Q: What does DD-PBE0 on HSE06 geometries give for Pt on Ga's site in zinc-blende GaAs [F-43m] (charge -2, spin 1/2, about Cs symmetry, nucleus: As with 3 Ga at 2.40 to 2.43 Å and 1 Pt at 2.41 Å, 2.41 Å from the atom with the most spin, mean of 2 alike) (remark: the isotropic part lacks core polarization)?
A: The isotropic part of the ⁷⁵As hyperfine interaction is 38.1 MHz and the axial component T of the As-75 hyperfine tensor (A∥ = a$_{iso}$ + 2T) is 12.4 MHz.